Simulation summary

r2SCAN gives an O atom (bonded to 4 In; 2.84 Å from the defect) at an O vacancy holding two H (charge +2; as one H on metal and a hydroxyl; the missing O was bonded to 2 In and 1 Zn; nearest metals Zn at 1.8 Å, In at 2.2 Å, In at 2.5 Å, In at 3.4 Å and In at 3.4 Å) in amorphous indium zinc oxide with an atomic In:Zn ratio of 5:1 (remark: not checked against measurements; a learned potential made the glass; without the cell's charged background, about 0.2 eV higher per unit of positive charge; with the core hole its sign may differ) an O 1s binding energy shift in the initial-state approximation, relative to the O mean in the pristine film of 0.37 eV and an initial-state chemical shift of the O 1s XPS binding energy from the same atom's defect-free value of 0.35 eV. r2SCAN gives an O atom (bonded to 2 In, 1 Ga and 1 Zn; 2.77 Å from the defect) at an O vacancy (charge 0; the missing O was bonded to 2 In and 1 Zn; nearest metals Zn at 1.3 Å, In at 2.1 Å, In at 2.2 Å, Ga at 2.9 Å and Ga at 3.0 Å) in amorphous In-Ga-Zn oxide (In:Ga:Zn = 2:1:3) (remark: not checked against measurements; a learned potential made the glass; with the core hole its sign may differ) an O 1s binding energy shift in the initial-state approximation, relative to the O mean in the pristine film of 0.74 eV and an initial-state chemical shift of the O 1s XPS binding energy from the same atom's defect-free value of 0.13 eV. r2SCAN predicts that an O atom (bonded to 3 In and 1 Ga; 2.79 Å from the defect) at an O vacancy with one H 3.4 Å away (charge -1; as H on metal; the missing O was bonded to 2 In, 1 Ga and 1 Zn; the metals nearest to the vacant site are In at 1.5 Å, In at 1.8 Å, In at 2.6 Å, In at 2.8 Å and Ga at 3.4 Å) in amorphous In-Ga-Zn oxide (In:Ga:Zn = 2:3:1) (remark: not checked against measurements; a learned potential made the glass; metals trap two of the electrons, and in HSE06 such forms are almost never as stable as charge +1; without the cell's charged background, about 0.2 eV higher per unit of positive charge; with the core hole its sign may differ) has an O 1s binding energy shift in the initial-state approximation, relative to the O mean in the pristine film of 0.46 eV and an initial-state chemical shift of the O 1s XPS binding energy from the same atom's defect-free value of 0.17 eV. r2SCAN predicts that an O atom (bonded to 1 In and 2 Ga; 2.91 Å from the defect) at an O vacancy (charge 0; the missing O was bonded to 1 In, 2 Ga and 1 Zn; nearest metals Ga at 1.5 Å, Zn at 1.8 Å, In at 2.3 Å, Ga at 2.8 Å and Zn at 3.1 Å) in amorphous In-Ga-Zn oxide (In:Ga:Zn = 1:4:1) (remark: not checked against measurements; a learned potential made the glass; with the core hole its sign may differ) has an O 1s binding energy shift in the initial-state approximation, relative to the O mean in the pristine film of 0.28 eV and an initial-state chemical shift of the O 1s XPS binding energy from the same atom's defect-free value of 0.36 eV.